When Au4PbP10 [R3m] is calculated with r2SCAN shifted to the HSE06 gap, the RI at 589 nm (polarization ⊥ c) is 4.73 and the refractive index for 589 nm light polarised parallel to the c-axis is 4.88.
We ran r2SCAN shifted to the HSE06 gap on Ga2TaSbO8 [Cmmm] and found that its na(589 nm) is 2.10, its RI at 589 nm (along b) is 1.97 and its refractive index for 589 nm light polarised parallel to the c-axis is 2.13.
We ran r2SCAN shifted to the HSE06 gap on silver hexathiohypodiphosphate (Ag2PS3) [P212121] and found that its na(589 nm) is 2.77, its RI at 589 nm (along b) is 2.81 and its refractive index for 589 nm light polarised parallel to the c-axis is 2.65.
When C3H5N2NaO4S [P21/c] is calculated with r2SCAN+rVV10 shifted to the HSE06 gap, the RI at 589 nm (along b) is 1.60, the RI (λ = 589 nm, ⊥ ab plane) is 1.65 and the na(589 nm) is 1.73.
When GdCuOTe [P4/nmm] is calculated with r2SCAN shifted to the HSE06 gap, the RI at 589 nm (polarization ⊥ c) is 2.96 and the refractive index for 589 nm light polarised parallel to the c-axis is 2.91.
When Bi2WO4(TeO3)2 [C2/c] is calculated with r2SCAN shifted to the HSE06 gap + SOC, the RI at 589 nm (along b) is 2.39, the real part of the refractive index at 589 nm with the electric field 14° off the a axis is 2.41 and the n at 589 nm along the indicatrix axis 13° from the crystallographic c axis is 2.46.
When C8H16MnN8O6 [P21/c] is calculated with r2SCAN+rVV10 shifted to the HSE06 gap, the real part of the refractive index at 589 nm with the electric field 50° off the a axis is 1.47, the RI at 589 nm (along b) is 1.76 and the n at 589 nm along the indicatrix axis 31° from the crystallographic c axis is 1.82.
We ran r2SCAN shifted to the HSE06 gap on PdPtF6 [R-3] and found that its RI at 589 nm (polarization ⊥ c) is 1.95 and its refractive index for 589 nm light polarised parallel to the c-axis is 2.01.
We ran r2SCAN+rVV10 shifted to the HSE06 gap on C12H12MnN10O2 [P21/c] and found that its n at 589 nm along the indicatrix axis 33° from the crystallographic c axis is 1.49, its RI at 589 nm (along b) is 1.88 and its real part of the refractive index at 589 nm with the electric field 23° off the a axis is 1.95.
We ran r2SCAN+rVV10 shifted to the HSE06 gap on Li2Sr3Mg2Bi4 [P-3m1] and found that its RI at 589 nm (polarization ⊥ c) is 4.22 and its refractive index for 589 nm light polarised parallel to the c-axis is 4.43.
When FeRh2Se4 [C2/m] is calculated with r2SCAN shifted to the HSE06 gap, the real part of the refractive index at 589 nm with the electric field 45° off the a axis is 3.76, the RI at 589 nm (along b) is 4.02 and the n at 589 nm along the indicatrix axis 14° from the crystallographic c axis is 4.68.
When AlNb4Te8 [R3m] is calculated with r2SCAN+rVV10 shifted to the HSE06 gap, the RI at 589 nm (polarization ⊥ c) is 3.13 and the refractive index for 589 nm light polarised parallel to the c-axis is 3.31.
We ran r2SCAN shifted to the HSE06 gap + SOC on Tl4HgCl4 [I4/m] and found that its RI at 589 nm (polarization ⊥ c) is 2.58 and its refractive index for 589 nm light polarised parallel to the c-axis is 2.25.
We ran r2SCAN+rVV10 shifted to the HSE06 gap on Tl2PbTe2 [R-3m] and found that its RI at 589 nm (polarization ⊥ c) is 7.46 and its refractive index for 589 nm light polarised parallel to the c-axis is 6.92.
We ran r2SCAN shifted to the HSE06 gap on LaNdCu2O4 [P-3m1] and found that its RI at 589 nm (polarization ⊥ c) is 2.18 and its refractive index for 589 nm light polarised parallel to the c-axis is 2.02.
We ran r2SCAN+U+rVV10 shifted to the HSE06 gap on K2HgMnCl6 [P-1] and found that its index of refraction at 44° to the b-axis for a wavelength of 589 nm is 1.90, its n at 589 nm along the indicatrix axis 45° from the crystallographic c axis is 1.92 and its real part of the refractive index at 589 nm with the electric field 43° off the a axis is 1.93.
When mercuric sulfide (HgS) [Pmn21] is calculated with r2SCAN+rVV10 shifted to the HSE06 gap, the na(589 nm) is 3.61, the RI at 589 nm (along b) is 3.24 and the refractive index for 589 nm light polarised parallel to the c-axis is 3.16. Experimentally, HgS (cinnabar, P3121) has a refractive index of 2.9 (at 589 nm, in the basal plane). Experimentally, HgS (trigonal, class 32, P3121) has a refractive index of 2.9 (at 3390 nm, along c).
We ran r2SCAN+rVV10 shifted to the HSE06 gap on NaTl2PSe4 [I-42m] and found that its RI at 589 nm (polarization ⊥ c) is 3.24 and its refractive index for 589 nm light polarised parallel to the c-axis is 2.98.
When InCr5S8 [P1] is calculated with r2SCAN shifted to the HSE06 gap, the real part of the refractive index at 589 nm with the electric field 50° off the a axis is 4.00, the n at 589 nm along the indicatrix axis 34° from the crystallographic c axis is 4.02 and the real part of the refractive index at 589 nm with the electric field 44° off the a axis is 4.25.
When C5H5AlBr3N [P21/c] is calculated with r2SCAN+rVV10 shifted to the HSE06 gap, the n at 589 nm along the indicatrix axis 14° from the crystallographic c axis is 1.64, the RI at 589 nm (along b) is 1.78 and the real part of the refractive index at 589 nm with the electric field 41° off the a axis is 1.83.
We ran r2SCAN+U shifted to the HSE06 gap on Na3WF7 [Cm] and found that its real part of the refractive index at 589 nm with the electric field 13° off the a axis is 1.48, its RI at 589 nm (along b) is 1.49 and its n at 589 nm along the indicatrix axis 47° from the crystallographic c axis is 1.49.
When Ni2Te3O8 [C2/c] is calculated with r2SCAN+U shifted to the HSE06 gap, the real part of the refractive index at 589 nm with the electric field 30° off the a axis is 2.07, the RI at 589 nm (along b) is 2.09 and the n at 589 nm along the indicatrix axis 22° from the crystallographic c axis is 2.21.
We ran r2SCAN shifted to the HSE06 gap on Lu3NbO7 [P-1] and found that its n at 589 nm along the indicatrix axis 25° from the crystallographic c axis is 2.09, its real part of the refractive index at 589 nm with the electric field 37° off the a axis is 2.11 and its index of refraction at 25° to the b-axis for a wavelength of 589 nm is 2.16.
When CsTlY2S4 [P-6m2] is calculated with r2SCAN+rVV10 shifted to the HSE06 gap, the RI at 589 nm (polarization ⊥ c) is 2.49 and the refractive index for 589 nm light polarised parallel to the c-axis is 2.51.